Calculated properties

formula; case; theory; remark; ΔBE(Hf 4f7/2) vs. the substrate peak [eV]
F-terminated m-HfO2(-111) (18.3 F nm⁻²); "surface Hf atom (bonded to 3 O and 4 F, and to N of the adsorbate; 1.8 Å below the adsorbate-free surface's top heavy atom) beside intact adsorbed NMe3, adsorption density 0.76 nm⁻²"; HSE06 ΔSCF on r²SCAN+rVV10 geometries; "its lab check passed, but had no case like this; the surface is metastable, as it has a lower form; a bond of the surface opens; less sure for a transition metal in a compound"; 1.11